First-principles data

Cs<sub>3</sub>MnO<sub>4</sub> (I-42m); PBEsol+SOC; theoretical band gap 1.16 eV
Ge<sub>4</sub>S<sub>3</sub>Sn<sub>2</sub>Te<sub>3</sub> (P3m1); PET-MAD-S 1.6 (machine-learned potential); volume 26.3 Å³/atom
B<sub>4</sub>CrW<sub>3</sub> (Imm2), +0.75% [100] uniaxial strain; PBEsol; theoretical band gap 0.00 eV
pyrochlore Lu2Zr2O7 (Fd-3m); r2SCAN; volume 12.8 Å³/atom